First-principles data

Calculations on ordered AlP$_{0.8}$As$_{0.2}$ (I$\bar{4}$m2) with SevenNet-0 (machine-learned potential) yield a bulk modulus of 84 GPa.
With LDA, we obtain for bulk Janus 3R-MoSSe a volume of 17.9 Å³/atom.